Crystal; Space group; System; Theory; Remark; Result
a 5-atom Co cluster on bare TiC(100); -; -; r²SCAN+rVV10; "this method missed its lab check; reactions weren't searched for, so a lower one may exist"; ΔE (surface-bond-breaking vs lowest-energy intact configuration) -0.17 eV
elemental tantalum (Ta); Im-3m; unsupported (110) film with a thickness of 0.94 nm, made, 4 atomic layers; RPBE on rescaled r²SCAN geometries; this method missed its lab check on elements' work functions; electron work function 4.67 eV
sapphire (aluminum(III) oxide); -; substitutional P impurity at the Al site (PAl), charge -3, spin 1/2, about C1 symmetry, nucleus: O with 3 Al at 1.82 to 1.87 Å and 1 P at 1.87 Å, 1.87 Å from the atom with the most spin; r²SCAN on HSE06 geometries; "this charge is never the stable one; in a test radical the isotropic part was over 25% off the all-electron value"; "¹⁷O Fermi contact term -55.6 MHz; A_dip(¹⁷O) (A∥ = A_iso + 2A_dip) -11.6 MHz"
Hf0.5Zr0.5O2 (Pca2₁); -; (101) film at -1% biaxial strain, one quasi-random Hf16Zr16O64 cell; HSE06 on r²SCAN+rVV10 geometries; not checked against measurements; calculated bandgap 5.7 eV
3C-carborundum; F-43m; W in an interstitial position (W_{i}); DFT-HSE06; "a lower state may be missing; a charge may not be stable; this method missed its lab check"; q_max (stable charge states) 4 e
Al5Mo; R-3c; atomic site-swapping disorder, long-range order parameter 0.74, where 1 is ordered and 0 random, atoms at rest, averaged over directions; LDA + Kubo-Greenwood on PBEsol geometries; not checked against measurements; residual resistivity ρ_0 220 μΩ·cm
aqueous cleavage of the Sn-O bond of Sn(OH)3-OGa(OH)2(H2O) (a cluster model of an oxide of In, Ga, Zn or Sn, such as IGZO or ITO) by water; -; 3 further explicit waters, in pure water, hydrolysis; PBE0-D3(BJ)/SMD//B3LYP-D4; "this method missed its lab check; the metal has fewer neighbors than in many solids, so may react far more easily than its film; the metal may hold too few waters; ωB97M-V's barriers on metals are below measured ones; forms with a further bridge, which can be much lower, were left out"; "Gibbs free energy of activation ΔG‡ at 25 °C for the greatest climb from the reactants or any previously reached minimum 37.4 kJ mol⁻¹; log10 k (Eyring, per bond, k in s⁻¹, 25 °C, pure water) 6.2"
isolated Te⁰–Xe⁰ atom pair; -; lowest electronic state found; scalar-relativistic r²SCAN; -; "highest occupied one-electron energy level at an internuclear separation of 0.8 Å -3.78 eV; highest occupied one-electron energy level at an internuclear separation of 0.9 Å -3.44 eV; highest occupied one-electron energy level at an internuclear separation of 1 Å -3.60 eV; highest occupied one-electron energy level at an internuclear separation of 1.1 Å -3.93 eV; highest occupied one-electron energy level at an internuclear separation of 1.2 Å -4.16 eV; highest occupied one-electron energy level at an internuclear separation of 1.3 Å -4.31 eV"
bcc Mo Σ5 (210)[001] symmetrical tilt grain boundary with Al impurity; -; substituting on the most compressed Mo site, one solute atom per 0.89 nm²; DFT-r2SCAN; this method missed its lab check; energy change on moving the solute from a substitutional site in bulk Mo to the segregation site -0.19 eV
one H sitting in an O vacancy of amorphous In-Zn oxide having In:Zn = 1:2; -; Fermi level at the conduction band minimum, against ½O2 and ½H2; DFT-HSE06; "a learned potential made the glass; not checked against measurements"; standard deviation of the site-dependent formation energy for the charge state q = +1 0.27 eV
amorphous Si3N4 film surface with NH2 and NH site densities of 4.3 and 4.3 nm⁻², respectively; -; "tetrakis(dimethylamido)hafnium adsorbed on a full inhibitor layer of trichloro(propyl)silane (bound by Si(nPr)Cl3 + H* → SiC3H7Cl2* + HCl; 2.6 per nm²), less one molecule per cell,, 1.16 nm² cell, gas at 10 Pa"; transition-state theory on rev-vdW-DF2//r²SCAN+rVV10; "not checked against measurements; a better pose may have been missed; one patch of a glass that a learned potential made; the slab has a lower form; with estimated vibrations"; log10 θ_eq of the intact molecule at 250 °C, neglecting reactions -10.7
a free-standing (0001) film of 10 cation layers cut from wurtzite (P63mc) AlN; -; bare; r²SCAN on r²SCAN+rVV10 geometries; "not checked against measurements; unsure, as the film's gap is nearly or fully closed in r2SCAN+rVV10"; vacuum level offset ΔE_vac (positive polar face minus negative polar face) -2.41 eV
α-cristobalite SiO2(101) with 4.9 single silanols per nm²; -; "reaction O-SiH3* + H → O-SiH2* + H2 (hydrogen abstraction by a radical; following O-H* + SiH3(NiPr2) → O-SiH3* + HNiPr2; the grafted Si is bonded to one O of the surface), 1.63 nm² cell"; r²SCAN+rVV10; so low a frequency is only rough; lower limit of the transition-state imaginary vibrational frequency 139 1/cm
N on O's site in amorphous In-Zn oxide (In:Zn = 2:1); -; at an O site originally bonded to Zn at 1.96 Å, Zn at 2.04 Å, In at 2.13 Å, In at 2.20 Å, Fermi level at the conduction band minimum, against ½N2 and ½O2; DD-PBE0; "a learned potential made the glass; not checked against measurements, and a related check on crystals missed; a single hole may be bound too weakly; one site in one model"; defect formation energy E^f[X^q] for q = 0 4.99 eV
*HCHO → *HCO + *H over Ru(10-11); -; -; harmonic transition-state theory on rev-vdW-DF2; this method missed its lab check on barriers; "lg(k_fwd/s⁻¹) at 200 °C 12.6; lg(k_fwd/s⁻¹) at 300 °C 12.7; lg(k_fwd/s⁻¹) at 400 °C 12.8; log10 of the reverse reaction rate per site in s⁻¹ at unit coverages and 300 °C 7.5; log10 of the reactive sticking coefficient at 300 °C 0.0"
HfCp2Cl2 adsorbed on hydroxylated anatase TiO2(001), with 4.7 terminal OH per nm²; -; coverage 0.78 per nm², intact; r²SCAN+rVV10; the real surface's reconstruction is left out; "surface distortion energy 0.21 eV; deformation energy of the adsorbate 0.06 eV; interaction term of the adsorption energy, with adsorbate and surface in their deformed geometries -1.21 eV; change in nonlocal dispersion energy on adsorption -0.50 eV"
InGaZnO4 (amorphous, low density, 5.24 g/cm³); -; Ga atom (bonded to 4 O at 1.82 to 1.87 Å) (the higher in coupling of 2 such), defect-free, quenched sample 8; HSE06 on r²SCAN geometries; "such values missed their lab check; a learned potential made the glass"; gallium-71 quadrupolar coupling C_Q 7.3 MHz
H/Si(100)-(2×1) at one H per dimer atom; -; dichlorobis(cyclopentadienyl)hafnium adsorbed, 1.18 nm² cell; r²SCAN+rVV10; -; minimum interatomic distance between Hf of the adsorbed molecule and H of the substrate surface 3.34 Å
boron nitride (BN); F-43m; interstitial C (C_{i}) diffusion, path: the lowest for long-range travel, charge 0; DFT-PBEsol; "a rival form or path lies close; not checked against measurements"; "ΔP_min, lowest principal value of the transition-state elastic dipole tensor less the orientational average of the ground-state one (P > 0 for expansion) -13.0 eV; ΔP_2 (ΔP_1 ≤ ΔP_2 ≤ ΔP_3), principal values of the saddle-point elastic dipole minus the orientation-averaged ground-state dipole, positive = expansive -8.3 eV; max. principal value of the migration dipole tensor, transition state minus orientational average of the ground state (> 0 for expansion) 20.2 eV"
gaseous methoxo(methyl)bis(methylcyclopentadienyl)hafnium (Hf(MeCp)2Me(OMe)); -; "C atom (bonded to H, 2 C and Hf; C-C 1.41 to 1.42 Å, C-Hf 2.53 Å; one of 4 alike), isolated molecule"; RPBE ΔSCF on r²SCAN+rVV10 geometries; its lab check passed, but lacked some of these elements; "C 1s binding energy (referenced to the vacuum level, calibrated to one measured line) 289.71 eV; C 1s binding energy shift relative to C bonded to 4 H in gas-phase CH4 -1.13 eV"
MoSi2; I4/mmm; Pd on Mo's site; DFT-PBEsol; not checked against measurements; "formation energy relative to the most stable Pd site in the extreme Mo-rich limit, where a native defect has zero formation energy 3.64 eV; formation energy relative to the most stable Pd site in the extreme Si-rich limit, where a native defect has zero formation energy 0.00 eV; formation energy above that of the most favorable Pd site, for chemical potentials at the middle of their allowed range 0.00 eV"
Al2O3/In0.5Ga0.5As(001) with the substrate ending in a cation plane; -; "O atom (bonded to 2 Al at 1.74 to 1.79 Å and 1 Ga at 1.92 Å; 0.6 Å into the amorphous Al2O3 from the interface) in a stack"; HSE06 ΔSCF; "atoms' shifts narrowly missed their lab check; one small model of the interface; the alloy is an ordered stand-in"; O 1s XPS peak shift towards higher binding energy from the average position inside the amorphous Al2O3 0.11 eV
iridium (Ir); Fm-3m; in compression along [110], other stresses relaxed; DFT-r2SCAN; past the first instability in r2SCAN; "ε_trans (⊥ load, ⊥ [001]) at ε_axial = −19% 2.5 %; ε_trans (⊥ load, ⊥ [001]) at ε_axial = −20% 2.5 %; ε_trans (⊥ load, ⊥ [001]) at ε_axial = −22% 3.0 %"
elementary step CH3C(O)CHCHCHCH* + O* → CH3C(O)CHCHCHC* + OH* on Rh(211); -; -; r²SCAN+rVV10//rev-vdW-DF2; "not checked against measurements; the slab's lower magnetic state isn't used"; energy change of the surface reaction, each species adsorbed on its own -0.79 eV
cleavage of the SiO–Cl bond in gas-phase SiOCl; -; -; ωB97M-V//ωB97X-D3(BJ); not checked against measurements; bond cleavage energy at 0 K 1.76 eV
gaseous bis(cyclopentadienyl)dimethylhafnium (HfCp2Me2); -; Hf atom (bonded to 12 C), isolated molecule; r²SCAN ΔSCF on r²SCAN+rVV10 geometries; "its lab check passed, but lacked some of these elements; its calibration, in a metal, may not carry over; less sure for a transition metal in a compound"; Hf 4f7/2 binding energy (referenced to the vacuum level, calibrated to one measured line) 20.96 eV
a free-standing (100) film of 8 cation layers cut from tetragonal (P42/nmc) ZrO2; -; indexed on a 3.6 × 3.6 × 5.2 Å cell, with 1 × (O replaced by NH) on each face per 37 Å² cell; r²SCAN+rVV10; "not checked against measurements; it may have no barrier to the lower form; only metastable"; "cation Bader charge averaged over cation layer 1 on both sides (layer 1 = outermost) 2.57 e; cation Bader charge averaged over cation layer 2 on both sides (layer 1 = outermost) 2.62 e; cation Bader charge averaged over cation layer 3 on both sides (layer 1 = outermost) 2.68 e; cation Bader charge averaged over cation layer 4 on both sides (layer 1 = outermost) 2.69 e"
unimolecular dissociation pathway AuCl(PF3)⁻ → PF3⁻ + AuCl in vacuum; -; -; ωB97M-V//ωB97X-D3(BJ); not checked against measurements; dissociation energy D_0 3.52 eV
wurtzite GaN with 8.33% Y on the cation sublattice; -; (0001) film at -1% biaxial strain, one quasi-random Ga44Y4N48 cell, single domain; DFT-PBEsol; not checked against measurements; "elastic stiffness C11 317 GPa; elastic stiffness C12 140 GPa; elastic stiffness C13 109 GPa; elastic stiffness C33 331 GPa; elastic stiffness C44 78 GPa"
Sc,V-codoped polar orthorhombic ZrO2 (Pca2₁) with 9.38% Sc and 9.38% V on the cation sites; -; stress-free, one quasi-random Zr26Sc3V3O64 cell; r²SCAN+rVV10; -; "theoretical density 5.676 g/cm3; effective phonon frequency of the polar modes 265 1/cm"
ordered Hf0.5Zr0.5O2; Pc; substitutional F impurity at the O site complexed with a substitutional F impurity at the O site (FO–FO), an ordered alloy, in its lowest form at each charge; DD-r²SCAN; not checked against measurements; "relaxation volume for q = -2, E_F at the VBM 5.6 Å³; Ω_rel for q = -2 with E_F at the conduction-band minimum 1.3 Å³; biaxial strain coefficient of the formation energy ((001) plane, tensile strain positive) in charge state -2, Fermi energy at the valence-band maximum 31 meV/%; strain derivative of the defect formation energy under uniaxial tension along [100], charge state -2, Fermi level at the VBM 86 meV/%"
the aqueous oxidation of the Si-Si bond of Si(OSiH3)(SiH3)2-SiH3 (a cluster model of silicon under its native oxide) by peracetic acid; -; 3 further explicit waters, etchant at 1 mol/L, multistep oxidation; PBE0-D3(BJ)/SMD//B3LYP-D4; "this method missed its lab check; the change with temperature is unreliable"; lg(k/s⁻¹) per bond from Eyring theory at 80 °C and c(etchant) = 1 mol/L -1.9